Relaxed structures from a DFT study of a recoiling Al atom in AlN (P63mc); wurtzite structure, bonded to 4 N, 192-atom cell at 0 K, 3° from pointing at a bonded neighbour, on a line that passes 0.1 Å from the N atom 1.9 Å ahead

They can include metastable forms, forms that only their symmetry keeps from distorting, and reference structures, such as a clean host or a free molecule. Many lattices were held, and may come from another functional. Learned potentials proposed many of the starting structures, and made any amorphous part.

A supercell after a recoil (96 Al and 96 N atoms), relaxed in r2SCAN:
192
Lattice="4.6548 8.0624 -9.9511 -4.6548 -8.0624 -9.9511 -4.6548 13.4373 0" pbc="T T T"
Al -1.553 4.494 -19.714
N 0.052 1.836 -17.908
N -1.548 4.496 -17.806
N -3.118 7.181 -17.787
N -4.69 9.852 -17.791
N -3.11 12.547 -17.81
Al -1.513 0.889 -17.696
Al -3.096 3.602 -17.225
Al -0.016 3.578 -17.241
Al -1.567 6.284 -17.206
Al -3.122 8.97 -17.195
Al -4.686 11.671 -17.216
Al -3.122 14.335 -17.221
N -1.724 0.233 -16.077
N -3.114 3.611 -15.315
N -0.007 3.588 -15.311
N -4.648 6.29 -15.304
N -1.556 6.272 -15.308
N -6.227 8.969 -15.302
N -3.102 8.955 -15.301
N -0.004 8.978 -15.309
N -4.636 11.605 -15.299
N -1.549 11.661 -15.314
N -3.132 14.34 -15.313
N -1.603 1.002 -14.798
Al 1.544 4.479 -14.835
Al -4.66 4.507 -14.71
Al -1.563 4.489 -14.719
Al -6.205 7.166 -14.703
Al -3.101 7.172 -14.709
Al -0.016 7.186 -14.744
Al -4.65 9.84 -14.703
Al -1.558 9.868 -14.725
Al -3.114 12.528 -14.728
Al -1.559 15.222 -14.741
Al -1.514 -0.932 -14.637
Al 0.033 1.832 -14.648
Al -3.194 1.877 -14.607
N -1.536 -0.954 -12.751
N -4.659 -0.868 -12.755
N 0.042 1.837 -12.758
N -4.646 4.504 -12.806
N -1.534 4.497 -12.809
N -6.187 7.186 -12.81
N -3.092 7.171 -12.809
N -0.005 7.166 -12.849
N -4.645 9.844 -12.801
N -1.552 9.86 -12.827
N 1.544 9.871 -12.819
N -3.106 12.533 -12.836
N -0.017 12.561 -12.832
N -1.555 15.247 -12.847
N -3.074 -3.576 -12.738
N -3.171 1.856 -12.731
Al -1.591 0.879 -12.327
Al -7.765 6.287 -12.302
Al 1.528 6.291 -12.27
Al -0.004 8.966 -12.251
Al -3.076 14.311 -12.251
Al -3.103 -1.79 -12.175
Al -4.68 0.919 -12.162
Al -6.197 3.598 -12.216
Al -3.109 3.623 -12.173
Al -0.027 3.594 -12.186
Al -4.651 6.289 -12.214
Al -1.547 6.292 -12.211
Al -6.191 8.961 -12.188
Al -3.095 8.963 -12.22
Al -4.64 11.631 -12.19
Al -1.553 11.65 -12.231
Al 1.539 11.676 -12.246
Al 0 14.341 -12.226
Al -1.524 17.001 -12.223
N -4.661 -4.452 -10.372
N -1.593 0.872 -10.433
N 1.518 6.22 -10.403
N -7.735 6.271 -10.385
N -0.003 8.948 -10.362
N 3.108 8.965 -10.357
N 1.543 11.687 -10.366
N -3.055 14.303 -10.4
N 0.042 19.683 -10.405
N -6.216 -1.766 -10.303
N -3.12 -1.786 -10.29
N -4.666 0.914 -10.28
N -6.186 3.596 -10.319
N -3.073 3.618 -10.287
N 0.012 3.585 -10.303
N -4.636 6.281 -10.315
N -1.525 6.295 -10.313
N -6.197 8.961 -10.294
N -3.094 8.968 -10.322
N -4.64 11.65 -10.297
N -1.54 11.645 -10.335
N -0.004 14.351 -10.334
N -1.568 17.031 -10.338
Al -4.608 -6.238 -9.851
Al -0.006 1.719 -9.916
Al 3.113 7.104 -9.925
Al -7.755 4.489 -9.766
Al 1.523 9.898 -9.84
Al -3.11 -3.579 -9.744
Al -4.661 -0.881 -9.713
Al -1.557 -0.887 -9.733
Al -6.215 1.809 -9.72
Al -3.079 1.798 -9.748
Al -4.64 4.492 -9.715
Al -1.531 4.514 -9.697
Al 1.552 4.478 -9.689
Al -6.201 7.163 -9.742
Al -3.089 7.184 -9.728
Al 0.033 7.178 -9.712
Al -4.645 9.862 -9.719
Al -1.541 9.86 -9.739
Al -3.087 12.544 -9.707
Al -0.004 12.558 -9.74
Al -1.567 15.217 -9.74
Al 1.541 15.244 -9.727
Al -0.001 17.931 -9.731
N -0.034 1.263 -8.166
N 3.134 7.047 -8.123
N 1.539 9.926 -7.969
N -1.573 15.235 -7.856
N -3.118 -3.597 -7.83
N -1.6 -0.96 -7.83
N -4.668 -0.881 -7.815
N -6.221 1.806 -7.829
N -3.08 1.815 -7.844
N -4.629 4.486 -7.823
N -1.517 4.599 -7.817
N -6.204 7.156 -7.837
N -3.093 7.202 -7.833
N 0.07 7.232 -7.797
N -4.654 9.853 -7.825
N -1.535 9.859 -7.841
N -3.057 12.491 -7.816
N 0.005 12.563 -7.843
Al -3.128 -1.807 -7.261
Al -4.648 0.925 -7.257
Al -6.204 3.601 -7.257
Al -4.638 6.281 -7.253
Al -6.206 8.954 -7.281
Al -4.655 11.66 -7.26
Al -1.566 0.855 -7.247
Al -3.045 3.605 -7.238
Al -1.528 6.373 -7.216
Al -3.094 8.986 -7.246
Al 0.033 9.042 -7.244
Al -1.528 11.642 -7.237
Al -3.113 14.32 -7.219
Al -0.014 14.349 -7.248
Al -1.598 17.015 -7.247
Al 0.088 3.962 -7.094
N 0.111 2.209 -7.023
Al 1.732 6.888 -6.939
N -4.656 6.287 -5.356
N -6.217 8.958 -5.357
N -3.116 -1.799 -5.333
N -1.598 0.857 -5.339
N -3.085 3.609 -5.341
N -1.565 6.339 -5.324
N -3.109 8.979 -5.348
N 0.003 8.981 -5.334
N -4.657 11.646 -5.349
N -1.527 11.632 -5.339
N -3.036 14.275 -5.306
N 0.008 3.782 -5.192
N 1.528 6.256 -5.212
Al 0.013 1.859 -5.04
Al -1.548 -0.896 -4.767
Al -3.098 1.805 -4.769
Al -4.656 4.49 -4.777
Al -4.659 9.863 -4.785
Al -3.084 12.524 -4.761
Al 1.581 4.509 -4.655
Al -1.574 4.557 -4.708
Al -3.12 7.198 -4.75
Al -0.012 7.192 -4.685
Al -1.558 9.859 -4.744
N -1.558 -0.916 -2.859
N 0.001 1.809 -2.945
N -3.115 7.187 -2.853
N -4.68 9.848 -2.889
N -3.089 12.532 -2.873
N -1.576 4.524 -2.831
N -1.57 9.864 -2.845
Al -1.529 0.928 -2.343
Al -0.006 3.589 -2.334
Al -3.113 8.969 -2.262
Al -4.627 11.639 -2.319
Al -1.562 6.299 -2.24
N -3.113 8.971 -0.369
